Cd5Mg2Se7 (space group R3m) by mBJ -> calculated Eg 2.13 eV
CoCu5Pd3 (space group Imm2) by TM -> calculated Eg 0.00 eV
BaZn₂O₃ (space group Immm, no. 71), using the SrZn₂O₃ cell parameters by DFT (r2SCAN) -> calculated Eg 2.27 eV
PbCdF4 (space group P4/mmm), at 15 GPa by hybrid DFT (HSE06) -> calculated Eg 4.56 eV
In₃Ga₃AsP₅ (space group Pm, no. 6) by r2SCAN+D3(BJ) -> calculated Eg 1.37 eV
MgSn₂O₃ (space group P3m1, no. 156) by hybrid DFT (HSE06) -> calculated Eg 2.00 eV
B₄BiAsSb₂ (space group Amm2, no. 38), +1.6% biaxial (001) strain at constant perpendicular cell length by B3PW91 -> calculated Eg 1.49 eV
TiPdSi (space group Pnma) by hybrid DFT (HSE06) -> calculated Eg 0.00 eV